## heavily cerium-doped ZnO (P63mc, 2.78% of the zinc replaced, 1.2×10²¹ dopant atoms/cm³), periodic array of neutral dopants, at the undoped r2SCAN lattice, site symmetry m
DFT-r2SCAN results
remark: not checked against measurements; another form is close in energy, and other methods may prefer it
avg. NN bond length at the Ce atom: 2.218 Å
length of the shortest bond to cerium: 2.205 Å
maximum Ce–ligand bond length: 2.250 Å
distance of Ce from the ideal lattice position: 0.04 Å
magnetic moment per dopant atom: 0.95 Bohr magnetons
mean bond distance between the atom to be replaced and its first neighbours in the perfect host crystal: 1.973 Å